First-principles data

In3AlAs4 in P-4m2; PET-OMat-S (machine-learned potential); V/N: 28.0 Å^3/atom
PtIr2Cu in P4/mmm; HSE06 (remark: doubtful); electronic DOS in a window of about ±0.2 eV centered on the Fermi energy: 0.672 states/eV per atom; average Fermi velocity: 5.279 10⁵ m/s
InGaS2 in Pmn21, -0.8% uniaxial strain along [010]; r2SCAN; elastic strain energy: 0.417 meV/atom; stress along the uniaxial loading direction (positive for tension): -0.720 GPa
Zr3Ti3Ge2As in P-62m, -1% (0001) biaxial strain; HSE06; V/N: 17.6 Å^3/atom
L21 Co2FeAl, -2% (001) biaxial strain; r2SCAN+rVV10; V/N: 11.0 Å^3/atom
TiPtNiZn in I-4m2, -2.25% uniaxial strain along [100]; LDA (remark: doubtful: the average over energy may be far from the value at the Fermi level itself, and can even change the other way); electronic DOS in a window of about ±0.2 eV centered on the Fermi energy: 0.660 states/eV per atom
Lu2S3 in Pnma; rVV10; lowest Γ-point phonon frequency excluding acoustic modes (imaginary reported as negative): 42.81 cm-1
Nb4N5 in I4/m; PBEsol (remark: without LO-TO splitting); highest Γ-point phonon frequency: 669 cm-1
barium zirconium oxide in P63/mmc; optB86b-vdW (remark: doubtful: it includes the strain energy of another functional's geometry); ΔHf: -3.52 eV per atom [experimental value: BaZrO3 (cubic, Pm-3m): formation enthalpy = -1769 kJ/mol, or -3.6669 eV/atom (298 K)]
MgZn2S3 in Pmn21; PBEsol; V/N: 20.3 Å^3/atom
Mg4Sb2O in I4/mmm; MACE-MPA-0 (machine-learned potential); lowest Γ-point phonon frequency excluding acoustic modes (imaginary reported as negative): 78.42 cm-1
Mg2NiO3 in Immm, -0.5% uniaxial strain along [100]; PBEsol; V/N: 9.1 Å^3/atom
Na3SbS4 in P-43m; PET-OMAD-S (machine-learned potential); Hill-averaged shear modulus GH: 13.13 GPa; Hill Young's modulus EH: 33.19 GPa; elastic constant C11: 36.99 GPa; elastic constant C12: 16.61 GPa; elastic constant C44: 15.56 GPa; ν (Hill average): 0.264
Na2InSbBr6 in R3; r2SCAN; ΔHf: -1.23 eV per atom
aluminium antimonate in P2/c; r2SCAN; unit-cell parameter a: 4.463 Å; unit-cell edge length b: 5.453 Å; c: 4.928 Å; density: 5.892 g/cc; average nearest-neighbor distance ⟨dNN⟩: 1.910 Å; β angle of the conventional unit cell: 90.21 deg
CaCu4P2 in R-3m; r2SCAN; electronic DOS in a window of about ±0.2 eV centered on the Fermi energy: 0.186 states/eV per atom
MgYCuP2 in P3m1; PBEsol; bulk modulus B: 81 GPa
LuZrPSe in R3m; PET-MAD-S 1.6 (machine-learned potential); V/N: 20.6 Å^3/atom
half-Heusler ZrPtSn, under uniaxial strain of -3% in the [001] direction; DSH; calculated band gap: 0.91 eV
InAl3P2Sb2 in Cm, constrained to the GaAl3P2Sb2 lattice; HSEsol+SOC; calculated lowest direct bandgap: 1.594 eV
HfZr3Se6Te2 in P3m1, (0001) biaxial strain, ε∥ = +1.5%, ε⊥ = 0; rVV10; electronic DOS in a window of about ±0.4 eV centered on the Fermi energy: 0.252 states/eV per atom; elastic strain energy: 4.455 meV/atom; direction-averaged in-plane stress σip (positive for tension): 1.661 GPa
KRbLi2ZrTe4 in P2; LDA; calculated band gap: 1.25 eV
MgZr2Zn in P4/mmm; PBEsol (remark: without LO-TO splitting); highest Γ-point phonon frequency: 316 cm-1
BaAg2SiTe3Se in Cm; r2SCAN; lowest Γ-point phonon frequency excluding acoustic modes (imaginary reported as negative): 12.71 cm-1
HfNb2MoO6 in R3; r2SCAN; ΔHf: -2.42 eV per atom
TlCdInI2Br4 in C2; HSE06; largest normal-mode wavenumber at the simulation cell's Brillouin-zone center: 168.6 cm-1; TlCdInBr6–TlCdInI6 mixing energy (P312 endmembers as reference): 0.756 meV/atom
α-beryllium monoxide; B3PW91; calculated lowest direct bandgap: 9.836 eV [experimental value: band gap = 10.6 eV]
Sn2Ge3 in R3m; PET-OMat-S (machine-learned potential); ΔHf: 0.04 eV per atom
LaAgIn5 in P4/mmm; LDA; ΔHf: -0.34 eV per atom
AlIn2N3 in Imm2; PET-OMAD-S (machine-learned potential); Hill-averaged shear modulus GH: 66.14 GPa; Hill Young's modulus EH: 173.2 GPa; ν (Hill average): 0.310; Vickers hardness (empirical model): 9.986 GPa; polycrystalline longitudinal elastic wave velocity vl: 6.291 km/s; shear sound speed (polycrystalline): 3.303 km/s
LiAgPtSn in F-43m; r2SCAN; electronic DOS in a window of about ±0.2 eV centered on the Fermi energy: 0.302 states/eV per atom; average Fermi velocity: 10.83 10⁵ m/s
Ga7N2P2As3 in R3m, (0001) biaxial strain, ε∥ = +1.5%, ε⊥ = 0; r2SCAN (remark: without LO-TO splitting); highest Γ-point phonon frequency: 588 cm-1